RuAl (ruthenium aluminide), film, in (110) orientation,, approximately 12 Å thick by DFT (LDA) -> cell parameter a 2.955 Å, b-axis lattice constant 4.179 Å, average distance from each atom to its closest neighbor 2.548 Å, thickness excluding van der Waals radii 10.44 Å